When orthorhombic AgMoAsS (Pmn2_1) is calculated with r2SCAN+rVV10, the formation enthalpy is -0.39 eV/atom.
We ran DFT (PBEsol) on tetragonal vanadium palladium telluride VPd5Te2 (I4/mmm) and found that its formation enthalpy is -0.32 eV/atom.
When TiW2O6 (Pmn21) is calculated with r2SCAN+U, the formation enthalpy is -2.41 eV/atom.
When W2CuSn (P3) is calculated with r2SCAN meta-GGA, the formation enthalpy is 0.07 eV/atom.
We ran r2SCAN+rVV10 on monoclinic SnInSiN3 (P2_1) and found that its formation enthalpy is -0.48 eV/atom.
When tetragonal cesium magnesium telluride Cs2MgTe2 (P-4m2) is calculated with r2SCAN+rVV10, the formation enthalpy is -1.15 eV/atom.
When Pb2TiO5 (Pnma) is calculated with r2SCAN+rVV10, the formation enthalpy is -1.94 eV/atom.
When tetragonal ZnFeSrGeAs (P4/nmm) is calculated with r2SCAN meta-GGA, the formation enthalpy is -0.48 eV/atom.
When Ba2MnF7 (Immm) is calculated with r2SCAN+U, the formation enthalpy is -3.54 eV/atom.
When rhombohedral aluminum titanium sulfide AlTiS3 (R3m) is calculated with r2SCAN+rVV10, the formation enthalpy is -1.44 eV/atom.
We ran r2SCAN meta-GGA on hexagonal titanium vanadium nitride TiV3N4 (P6_3/mmc) and found that its formation enthalpy is -1.42 eV/atom.
We ran r2SCAN meta-GGA on tetragonal zinc indium oxide Zn3In2O4 (I-4m2) and found that its formation enthalpy is -1.34 eV/atom.
When orthorhombic titanium iridium oxide TiIr3O8 (Immm) is calculated with r2SCAN meta-GGA, the formation enthalpy is -1.50 eV/atom.
When rhombohedral Zr5Sc2O10Se2S (R3m) is calculated with r2SCAN+rVV10, the formation enthalpy is -3.32 eV/atom.
We ran r2SCAN meta-GGA on tetragonal strontium oxide Sr5O4 (I4/mmm) and found that its formation enthalpy is -2.38 eV/atom.
When Ba2CuZrN3 (P4/nmm) is calculated with r2SCAN meta-GGA, the formation enthalpy is -1.04 eV/atom.
We ran r2SCAN+U on triclinic Mo12CoZn7Cd4O48 (P1) and found that its formation enthalpy is -1.78 eV/atom.
In experiments on CaB2O4 (Pbcn), the formation enthalpy is -2030.9 kJ/mol (single crystal, 298 K). We ran r2SCAN meta-GGA on CaB2O4 (Pccn) and found that its formation enthalpy is -2.87 eV/atom.
We ran r2SCAN meta-GGA on rhombohedral calcium arsenide Ca3As2 (R-3c) and found that its formation enthalpy is -1.33 eV/atom.
We ran r2SCAN meta-GGA on hexagonal intermetallic CaIr2 (P6_3/mmc) and found that its formation enthalpy is -0.55 eV/atom.
We ran HSE06 hybrid DFT on triclinic indium tungsten oxide In3WO6 (P-1) and found that its formation enthalpy is -1.47 eV/atom.
When rhombohedral intermetallic CoRu2 (R-3m) is calculated with r2SCAN meta-GGA, the formation enthalpy is 0.08 eV/atom.
We ran r2SCAN meta-GGA on cubic intermetallic ZrVFe4 (F-43m) and found that its formation enthalpy is -0.08 eV/atom.
We ran r2SCAN+rVV10 on trigonal intermetallic CsIn4Bi3 (P-3m1) and found that its formation enthalpy is -0.13 eV/atom.
We ran r2SCAN+U on trigonal zinc manganese oxide ZnMnO2 (P3m1) and found that its formation enthalpy is -1.83 eV/atom.
We ran r2SCAN+rVV10 on MgTi3Se6 (P21/m) and found that its formation enthalpy is -1.30 eV/atom.
When triclinic titanium vanadium oxide TiV2O5 (P-1) is calculated with r2SCAN+U, the formation enthalpy is -2.78 eV/atom.
When hexagonal Al3Be6Ca2SrP9 (P6_3) is calculated with r2SCAN meta-GGA, the formation enthalpy is -0.74 eV/atom.
We ran r2SCAN meta-GGA on orthorhombic barium zinc oxide BaZn4O5 (Cmmm) and found that its formation enthalpy is -1.83 eV/atom.
When triclinic nickel niobium fluoride NiNbF8 (P-1) is calculated with r2SCAN+U+rVV10, the formation enthalpy is -2.72 eV/atom.
When hexagonal intermetallic Fe2Ni2Ir (P6_3/mmc) is calculated with r2SCAN meta-GGA, the formation enthalpy is 0.04 eV/atom.
We ran r2SCAN meta-GGA on Sc3Fe2Ge3 (Cmcm) and found that its formation enthalpy is -0.62 eV/atom.